Simulation summary

Crystal, Space group, Theory, Remark, ΔH_mix relative to Ga2PN (P4/mmm) and Al2PN (P4/mmm) [meV atom⁻¹]
AlGaPN, No. 119, LDA (VWN), doubtful: it includes the strain energy of another functional's geometry, 11.69